DFT results

At the PBEsol ΔSCF on r²SCAN+rVV10 geometries level, a surface Hf atom (bonded to 3 O and 4 F, and to O of the adsorbate; 2.1 Å below the adsorbate-free surface's top heavy atom) beside intact adsorbed CoCp(CO)2 on F-terminated m-HfO₂(-111) (18.3 F nm⁻²) (coverage 0.76 per nm²) (remark: its lab check passed, but had no case like this; the surface is metastable, as it has a lower form; a bond of the surface opens; less sure, as electrons probably drifted into a level that the hole pulls down; less sure for a transition metal in a compound) shows a XPS chemical shift of Hf 4f7/2 from the substrate component of 0.65 eV.